Calculated properties

Compound & Symmetry & System & Functional & Remark & Result \\
\hline
β-gallia & C2/m, No. 12 & complex of S replacing O and a native Ga interstitial (S_{O}–Gaᵢ), charge +3, on the Ga site with 4 O at 1.84 to 1.87 Å and the O site with 3 Ga at 1.84 to 1.94 Å, atom: Ga with 4 O at 1.75 to 1.90 Å and 1 Ga at 2.60 Å, part of the defect & r2SCAN ΔSCF & such values missed their lab check, which had only other elements & Ga 2p BE shift referenced to the mean over Ga sites in the pristine host 1.72 eV; Ga 2p initial-state CLS vs. site-averaged Ga in the defect-free host 1.88 eV; ΔEB(Ga 2p) due to final-state effects (vs. site-averaged Ga in the pristine host) -0.16 eV \\
non-crystalline Al₂O₃ layer over a non-crystalline InGa₃Zn₂O₈ underlayer & - & Ga atom (bonded to 3 O at 1.86 to 1.98 Å and 1 Zn at 2.39 Å; 1.4 Å from the defect's centre; 0.6 Å into the amorphous InGa3Zn2O8 from the interface) at an O vacancy (charge 0; 0.2 Å into the amorphous InGa3Zn2O8 from the interface) in a stack & PBEsol ΔSCF on HSE06 geometries & atoms' shifts narrowly missed their lab check; one small model of the interface & EB(Ga 2p, with defect) − EB(Ga 2p, same atom without defect) -0.71 eV; initial-state contribution to the Ga 2p core-level shift relative to the same atom without the defect -0.21 eV; core-hole screening contribution to the Ga 2p shift with respect to the same atom in the absence of the defect -0.50 eV \\
amorphous Ga-Zn oxide (Ga:Zn = 5:1) & - & Ga atom (neighbours O at 1.80, 1.81 and 1.82 Å; H at 1.66 Å; nearest metal Ga at 3.06 Å; 1.66 Å from the defect) at an O vacancy holding one H (charge +1; as H on metal; the missing O was bonded to 3 Ga and 1 Zn; nearest metals Ga at 1.7 Å, Ga at 2.1 Å, Ga at 2.3 Å, Zn at 2.8 Å and Ga at 3.5 Å) & r2SCAN ΔSCF & not checked against measurements; a learned potential made the glass; without the cell's charged background, about 0.2 eV higher per unit of positive charge & ΔEB(Ga 2p) with respect to the pristine-film Ga average 0.28 eV \\
indium gallium oxide (amorphous, 3 In per 1 Ga) & - & Ga atom (neighbours O at 1.91, 1.94, 2.01 and 2.11 Å; H at 1.60 Å; nearest metal Ga at 3.11 Å; 1.6 Å from the defect) at interstitial H (charge -1; as H on metal; nearest metals Ga at 1.6 Å, Ga at 2.9 Å, In at 2.9 Å, In at 3.0 Å and Ga at 3.2 Å) & LAK ΔSCF on r2SCAN geometries & not checked against measurements; a learned potential made the glass; usually not the lowest form at this charge; without the cell's charged background, about 0.2 eV higher per unit of positive charge & ΔEB(Ga 2p) with respect to the pristine-film Ga average -0.56 eV \\
gallium zinc oxide (amorphous, 1 Ga per 1 Zn) & - & Ga atom (neighbours O at 1.81, 1.82, 1.83 and 1.86 Å; nearest metal Zn at 2.81 Å; 2.29 Å from the defect) at interstitial H (charge +1; as a hydroxyl; nearest metals Ga at 2.3 Å, Ga at 2.3 Å, Zn at 2.4 Å, Ga at 2.7 Å and Zn at 3.0 Å) & r2SCAN ΔSCF & not checked against measurements; a learned potential made the glass; includes a lasting rearrangement of the glass; without the cell's charged background, about 0.2 eV higher per unit of positive charge & ΔEB(Ga 2p) with respect to the pristine-film Ga average -0.14 eV \\
non-crystalline SiO₂ layer over a non-crystalline InGaZnO₄ underlayer & - & Ga atom (bonded to 4 O at 1.78 to 1.93 Å; 4.3 Å from the defect's centre; 1.1 Å into the amorphous InGaZnO4 from the interface) at C on O's site with added H (charge +5; 5.2 Å into the amorphous InGaZnO4 from the interface) in a stack & PBEsol ΔSCF on HSE06 geometries & atoms' shifts narrowly missed their lab check; one small model of the interface; includes a wider rearrangement of the stack; an unsure alignment; atoms move off their sites & gallium 2p binding energy minus its average over the interior of the amorphous InGaZnO₄ lacking the defect 0.74 eV; initial-state Ga 2p CLS vs. the mean line of the defect-free a-InGaZnO₄ interior 0.54 eV; Ga 2p CLS, screening part (ref. mean line inside defect-free a-InGaZnO₄) 0.20 eV \\
Si₃N₄ on polar GaN surfaces & - & Ga atom (bonded to 3 N at 1.96 to 2.09 Å and 1 Ga at 2.65 Å; 1.8 Å from the defect's centre; 6.2 Å into the GaN from the interface at the Ga face (0001) of GaN) at an N vacancy (charge -1; 6.0 Å into the GaN from the interface at the N face (000-1) of GaN) in a stack & r2SCAN ΔSCF on HSE06 geometries & atoms' shifts narrowly missed their lab check; one small model of the interface & EB(Ga 2p, with defect) − EB(Ga 2p, same atom without defect) -0.82 eV \\
amorphous 2:3:1 indium-gallium-zinc oxide & - & nearest metal to an H on metal at interstitial H (charge -1) & LAK ΔSCF on r2SCAN geometries & not checked against measurements; a learned potential made the glass; without the cell's charged background, about 0.2 eV higher per unit of positive charge; most sites include a lasting rearrangement of the glass; most sites probably have a lower form & mean shift in Ga 2p core-electron binding energy (ΔCEBE) across 15 sites where the atom is gallium, measured from that element's average in the defect-free film -0.21 eV; min. ΔBE(Ga 2p) (15 Ga sites, vs. mean Ga BE of the defect-free film) -0.82 eV; highest Ga 2p core-level shift among 15 Ga sites, relative to the mean Ga 2p binding energy of the defect-free film 0.10 eV; site-averaged gallium 2p core-electron binding energy shift (ΔCEBE) for the 7 sites bonded to 3 oxygen and 1 hydrogen atoms, relative to the gallium mean in the defect-free film -0.19 eV; site-averaged gallium 2p core-electron binding energy shift (ΔCEBE) for the 6 sites bonded to 4 oxygen and 1 hydrogen atoms, relative to the gallium mean in the defect-free film -0.12 eV \\
gallium zinc oxide (amorphous, 2 Ga per 1 Zn) & - & Ga atom (neighbours O at 1.82, 1.84 and 1.91 Å; H at 1.60 Å; nearest metal Ga at 2.68 Å; 1.6 Å from the defect) at an O vacancy with two H 3.4 and 5.8 Å away (charge +2; as one H on metal and a hydroxyl; the missing O was bonded to 2 Ga and 1 Zn; the metals nearest to the vacant site are Ga at 1.7 Å, Ga at 2.0 Å, Zn at 2.2 Å, Ga at 3.3 Å and Zn at 3.4 Å) & LAK ΔSCF on r2SCAN geometries & not checked against measurements; a learned potential made the glass; includes a lasting rearrangement of the glass; without the cell's charged background, about 0.2 eV higher per unit of positive charge & ΔEB(Ga 2p) with respect to the pristine-film Ga average 0.07 eV \\
amorphous 10:1:1 indium-gallium-zinc oxide & - & Ga atom (neighbours O at 1.82, 1.85 and 1.91 Å; H at 1.63 Å; nearest metal In at 3.09 Å; 1.63 Å from the defect) at an O vacancy holding one H (charge +1; as H on metal; the missing O was bonded to 2 In and 1 Ga; nearest metals Ga at 2.0 Å, In at 2.3 Å, In at 2.7 Å, Zn at 3.7 Å and Ga at 3.8 Å) & r2SCAN ΔSCF & not checked against measurements; a learned potential made the glass; without the cell's charged background, about 0.2 eV higher per unit of positive charge & ΔEB(Ga 2p) with respect to the pristine-film Ga average 0.70 eV \\
coherently strained Al₀.₂₅Ga₀.₇₅N on GaN(0001) & - & Ga atom (bonded to 3 N at 1.97 to 2.10 Å and 1 Ga at 2.67 Å; 1.8 Å from the defect's centre; 6.4 Å into the GaN from the interface at the Ga face (0001) of GaN) at an N vacancy (charge -1; 6.2 Å into the GaN from the interface at the N face (000-1) of GaN) in a stack & HSE06 ΔSCF & atoms' shifts narrowly missed their lab check; one small model of the interface; the alloy is an ordered stand-in & EB(Ga 2p, with defect) − EB(Ga 2p, same atom without defect) -0.86 eV \\
amorphous In-Ga oxide (In:Ga = 1:5) & - & Ga atom (neighbours O at 1.80, 1.84, 1.84 and 1.85 Å; nearest metal Ga at 2.90 Å; 2.68 Å from the defect) at an O vacancy (charge +2; the missing O was bonded to 3 Ga; nearest metals Ga at 2.1 Å, Ga at 2.3 Å, Ga at 2.7 Å, Ga at 2.7 Å and Ga at 3.8 Å) & r2SCAN ΔSCF & not checked against measurements; a learned potential made the glass; without the cell's charged background, about 0.2 eV higher per unit of positive charge & ΔEB(Ga 2p) with respect to the pristine-film Ga average 0.37 eV \\
amorphous 1:1:2 indium-gallium-zinc oxide & - & Ga atom (neighbours O at 1.81, 1.84 and 1.85 Å; H at 1.69 Å; nearest metal Zn at 2.87 Å; 1.69 Å from the defect) at an O vacancy with one H 3.4 Å away (charge -1; as H on metal; the missing O was bonded to 1 Ga and 3 Zn; the metals nearest to the vacant site are Zn at 1.5 Å, Ga at 1.6 Å, Zn at 2.8 Å, Zn at 3.3 Å and Zn at 3.4 Å) & HSE06 ΔSCF on r2SCAN geometries & not checked against measurements; a learned potential made the glass; metals trap two of the electrons, and in HSE06 such forms are almost never as stable as charge +1; without the cell's charged background, about 0.2 eV higher per unit of positive charge & ΔEB(Ga 2p) with respect to the pristine-film Ga average 0.40 eV \\
amorphous 3:2:1 indium-gallium-zinc oxide & - & Ga atom (neighbours O at 1.87, 1.89, 1.92, 1.94 and 2.02 Å; nearest metal Ga at 3.05 Å; 2.59 Å from the defect) at interstitial H (charge +1; as a hydroxyl; nearest metals Ga at 2.4 Å, Ga at 2.6 Å, Ga at 2.6 Å, In at 2.6 Å and In at 2.9 Å) & LAK ΔSCF on r2SCAN geometries & not checked against measurements; a learned potential made the glass; without the cell's charged background, about 0.2 eV higher per unit of positive charge & ΔEB(Ga 2p) with respect to the pristine-film Ga average 0.38 eV \\
amorphous 1:3:2 indium-gallium-zinc oxide & - & Ga atom (neighbours O at 1.83, 1.83, 1.85 and 1.95 Å; nearest metal Ga at 2.95 Å; 2.27 Å from the defect) at interstitial H (charge +1; as a hydroxyl; nearest metals Ga at 2.3 Å, Zn at 2.4 Å, Zn at 2.5 Å, Zn at 2.7 Å and Ga at 2.9 Å) & HSE06 ΔSCF on r2SCAN geometries & not checked against measurements; a learned potential made the glass; includes a lasting rearrangement of the glass; without the cell's charged background, about 0.2 eV higher per unit of positive charge & ΔEB(Ga 2p) with respect to the pristine-film Ga average 0.65 eV \\
gallium zinc oxide (amorphous, 1 Ga per 5 Zn) & - & Ga atom (with a share of the trapped electrons; neighbours O at 1.88, 1.89 and 1.97 Å; nearest metal Zn at 2.38 Å; 4.63 Å from the defect) at an O vacancy holding one H (charge -1; as H on metal; the missing O was bonded to 1 Ga and 3 Zn; nearest metals Ga at 1.7 Å, Zn at 1.8 Å, Zn at 2.3 Å, Zn at 2.6 Å and Zn at 3.1 Å) & HSE06 ΔSCF on r2SCAN geometries & not checked against measurements; a learned potential made the glass; it may ionize in a larger cell; metals trap two of the electrons, and in HSE06 such forms are almost never as stable as charge +1; without the cell's charged background, about 0.2 eV higher per unit of positive charge & ΔEB(Ga 2p) with respect to the pristine-film Ga average -0.96 eV \\
Al₂O₃ on (0001) Al₀.₂₅Ga₀.₇₅N & - & Ga atom (bonded to 3 N at 1.92 to 1.95 Å and 1 S at 2.26 Å; bonded to the added S; 1.7 Å into the Al0.25Ga0.75N from the interface at the N face (000-1) of Al0.25Ga0.75N) at an N dangling bond (backed by two Ga and one Al) with S in place of the N (charge 0; 0.6 Å into the Al0.25Ga0.75N from the interface at the N face (000-1) of Al0.25Ga0.75N) in a stack & HSE06 ΔSCF & atoms' shifts narrowly missed their lab check; one small model of the interface; the glass has partly ordered & shift in the gallium 2p core-electron binding energy from its mean inside the pristine Al₀.₂₅Ga₀.₇₅N 0.26 eV \\
α-quartz SiO2 & P3221 & Ga on Si's site next to interstitial Cu, charge 0, atom: Ga with 4 O at 1.77 to 1.87 Å, part of the defect & r2SCAN ΔSCF & such values missed their lab check, which had only other elements & ΔEB(Ga 2p) relative to Ga_Si (q = -1) 1.42 eV; initial-state term of ΔEB(Ga 2p) (reference: Ga on the Si site, defect charge -1) 1.47 eV; final-state relaxation contribution to the Ga 2p BE shift (reference: Ga on the Si sublattice at charge -1) -0.05 eV \\
SiO₂ on (11̄00) GaN & - & Ga atom (bonded to 1 O at 1.87 Å and 3 N at 1.92 to 2.07 Å; 2.8 Å from the defect's centre; 1.6 Å into the GaN from the interface) at an N vacancy with added 2 H (charge 0; spin moment 1 μB; 0.3 Å into the amorphous SiO2 from the interface) in a stack & r2SCAN ΔSCF on HSE06 geometries & atoms' shifts narrowly missed their lab check; one small model of the interface; the mean of any spin-split line; atoms move off their sites; a lower structure may be missing & shift in the gallium 2p core-electron binding energy from its mean inside the pristine GaN 0.56 eV \\
Al₂O₃ on (0001) GaN & - & Ga atom (bonded to 1 O at 1.93 Å and 3 N at 1.93 to 1.95 Å; bonded to the added O; 1.6 Å into the GaN from the interface at the N face (000-1) of GaN) at an N dangling bond (backed by three Ga) with O in place of the N (charge 0; 1.2 Å into the GaN from the interface at the N face (000-1) of GaN) in a stack & PBEsol ΔSCF on HSE06 geometries & atoms' shifts narrowly missed their lab check; one small model of the interface; the glass has partly ordered & EB(Ga 2p, with defect) − EB(Ga 2p, same atom without defect) 0.16 eV; initial-state contribution to the Ga 2p core-level shift relative to the same atom without the defect 0.06 eV; core-hole screening contribution to the Ga 2p shift with respect to the same atom in the absence of the defect 0.10 eV \\
gallium zinc oxide (amorphous, 1 Ga per 2 Zn) & - & Ga atom (with a share of the trapped electrons; neighbours O at 1.84, 1.88 and 2.14 Å; nearest metal Ga at 2.56 Å; 1.49 Å from the defect) at an O vacancy holding one H (charge -1; as H on metal; the missing O was bonded to 3 Ga; nearest metals Ga at 1.5 Å, Ga at 1.9 Å, Ga at 2.0 Å, Zn at 2.5 Å and Zn at 3.4 Å) & HSE06 ΔSCF on r2SCAN geometries & not checked against measurements; a learned potential made the glass; it may ionize in a larger cell; metals trap two of the electrons, and in HSE06 such forms are almost never as stable as charge +1; without the cell's charged background, about 0.2 eV higher per unit of positive charge & ΔEB(Ga 2p) with respect to the pristine-film Ga average -1.18 eV \\
wurtzite aluminum nitride & - & complex of Ga replacing Al and Zn replacing Al (Ga_{Al}–Zn_{Al}), charge -1, atom: Ga with 4 N at 1.91 to 1.96 Å, part of the defect & r2SCAN ΔSCF & such values missed their lab check, which had only other elements & ΔEB(Ga 2p) relative to Ga_Al (q = 0) -0.61 eV; initial-state term of ΔEB(Ga 2p) (reference: Ga on the Al site, defect charge 0) -0.60 eV; final-state relaxation contribution to the Ga 2p BE shift (reference: Ga on the Al sublattice at charge 0) -0.01 eV \\
indium gallium oxide (amorphous, 2 In per 1 Ga) & - & Ga atom (with a share of the trapped electrons; neighbours O at 1.87, 1.92 and 1.92 Å; nearest metal In at 2.72 Å; 1.68 Å from the defect) at an O vacancy (charge 0; the missing O was bonded to 2 In and 1 Ga; nearest metals Ga at 1.7 Å, In at 1.9 Å, In at 2.4 Å, In at 3.0 Å and Ga at 3.1 Å) & HSE06 ΔSCF on r2SCAN geometries & not checked against measurements; a learned potential made the glass & ΔEB(Ga 2p) with respect to the pristine-film Ga average -0.44 eV \\
bixbyite indium sesquioxide & - & complex of Ga replacing In and Zn replacing In (Ga_{In}–Zn_{In}), charge -1, on the In site with 6 O at 2.18 Å and the In site with 6 O at 2.13 to 2.23 Å, atom: Ga with 6 O at 1.99 to 2.10 Å, part of the defect & HSE06 ΔSCF on r2SCAN geometries & such values missed their lab check, which had only other elements & ΔEB(Ga 2p) relative to Ga_In (q = 0) -0.50 eV \\
SiO₂ on polar Al₀.₂₅Ga₀.₇₅N surfaces & - & Ga atom (bonded to 3 N at 1.91 to 2.00 Å and 1 O at 1.94 Å; bonded to the added O; 1.2 Å into the Al0.25Ga0.75N from the interface at the N face (000-1) of Al0.25Ga0.75N) at an N dangling bond (backed by two Al and one Ga) with O in place of the N (charge 0; 1.0 Å into the Al0.25Ga0.75N from the interface at the N face (000-1) of Al0.25Ga0.75N) in a stack & HSE06 ΔSCF & atoms' shifts narrowly missed their lab check; one small model of the interface & shift in the gallium 2p core-electron binding energy from its mean inside the pristine Al₀.₂₅Ga₀.₇₅N 0.88 eV \\
amorphous In-Ga oxide (In:Ga = 1:2) & - & Ga atom (with a share of the trapped electrons; neighbours O at 1.89, 1.92 and 2.04 Å; nearest metal Ga at 2.41 Å; 1.59 Å from the defect) at an O vacancy (charge 0; the missing O was bonded to 3 Ga; nearest metals Ga at 1.6 Å, Ga at 2.0 Å, Ga at 2.1 Å, In at 3.3 Å and Ga at 3.4 Å) & r2SCAN ΔSCF & not checked against measurements; a learned potential made the glass; includes a lasting rearrangement of the glass & ΔEB(Ga 2p) with respect to the pristine-film Ga average -0.35 eV \\
zincblende gallium(III) arsenide & - & complex of As on the Ga site and S replacing As (As_{Ga}–S_{As}), charge +1, atom: Ga with 1 S at 2.36 Å and 3 As at 2.42 to 2.46 Å, 2.4 Å from the defect & HSE06 ΔSCF on r2SCAN geometries & such values missed their lab check, which had only other elements; one k-point can split like atoms by about 0.3 eV & binding-energy shift of the Ga 2p photoemission peak from its position in the defect-free material 0.45 eV \\
non-crystalline HfO₂ layer over a non-crystalline InGaZnO₄ underlayer & - & Ga atom (bonded to 3 O at 1.91 to 2.00 Å and 1 In at 2.96 Å; 1.6 Å from the defect's centre; 6.6 Å into the amorphous InGaZnO4 from the other interface) at an O vacancy (charge 0; 6.5 Å into the amorphous InGaZnO4 from the interface) in a stack & HSE06 ΔSCF & atoms' shifts narrowly missed their lab check; one small model of the interface & EB(Ga 2p, with defect) − EB(Ga 2p, same atom without defect) -0.51 eV \\
amorphous 1:3:6 indium-gallium-zinc oxide & - & Ga atom (neighbours O at 1.79, 1.83, 1.89 and 1.93 Å; nearest metal Zn at 3.16 Å; 2.5 Å from the defect) at interstitial H (charge +1; as a hydroxyl; nearest metals Ga at 2.5 Å, Zn at 2.6 Å, In at 3.0 Å, Zn at 3.0 Å and Zn at 3.1 Å) & HSE06 ΔSCF on r2SCAN geometries & not checked against measurements; a learned potential made the glass; without the cell's charged background, about 0.2 eV higher per unit of positive charge & ΔEB(Ga 2p) with respect to the pristine-film Ga average 0.47 eV \\
non-crystalline HfO₂ layer over a non-crystalline InGaZn₄O₇ underlayer & - & Ga atom (bonded to 3 O at 1.82 to 1.96 Å and 1 Zn at 2.40 Å; 2.0 Å from the defect's centre; 2.6 Å into the amorphous InGaZn4O7 from the interface) at an O vacancy (charge 0; 2.0 Å into the amorphous InGaZn4O7 from the interface) in a stack & PBEsol ΔSCF on HSE06 geometries & atoms' shifts narrowly missed their lab check; one small model of the interface; includes a wider rearrangement of the stack; atoms move off their sites & EB(Ga 2p, with defect) − EB(Ga 2p, same atom without defect) -0.39 eV; initial-state contribution to the Ga 2p core-level shift relative to the same atom without the defect 0.12 eV; core-hole screening contribution to the Ga 2p shift with respect to the same atom in the absence of the defect -0.51 eV \\
amorphous 4:1:1 indium-gallium-zinc oxide & - & Ga atom (neighbours O at 1.82, 1.85, 1.88 and 1.90 Å; nearest metal Zn at 2.90 Å; 2.59 Å from the defect) at interstitial H (charge +1; as a hydroxyl; nearest metals Ga at 2.6 Å, In at 2.6 Å, In at 2.8 Å, In at 3.0 Å and In at 3.3 Å) & HSE06 ΔSCF on r2SCAN geometries & not checked against measurements; a learned potential made the glass; the structure isn't a minimum in HSE06; includes a lasting rearrangement of the glass; without the cell's charged background, about 0.2 eV higher per unit of positive charge & ΔEB(Ga 2p) with respect to the pristine-film Ga average 0.37 eV \\
amorphous In-Ga oxide (In:Ga = 1:1) & - & metal with a share of the trapped electrons at an O vacancy holding one H (charge -1; with two electrons trapped on metals) & LAK ΔSCF on r2SCAN geometries & not checked against measurements; a learned potential made the glass; without the cell's charged background, about 0.2 eV higher per unit of positive charge; some sites may ionize in a larger cell; some sites aren't minima in HSE06; some sites include a lasting rearrangement of the glass; most sites are probably less stable than at charge +1 & mean shift in Ga 2p core-electron binding energy (ΔCEBE) across 24 sites where the atom is gallium, measured from that element's average in the defect-free film -0.57 eV; min. ΔBE(Ga 2p) (24 Ga sites, vs. mean Ga BE of the defect-free film) -1.24 eV; highest Ga 2p core-level shift among 24 Ga sites, relative to the mean Ga 2p binding energy of the defect-free film 0.16 eV; mean Ga 2p core-level binding-energy shift over the 15 sites bonded to 3 O (relative to the Ga mean in the defect-free film) -0.51 eV; mean Ga 2p core-level binding-energy shift over the 6 sites bonded to 4 O (relative to the Ga mean in the defect-free film) -0.77 eV; mean shift in In 3d core-electron binding energy (ΔCEBE) across 36 sites where the atom is indium, measured from that element's average in the defect-free film -0.47 eV \\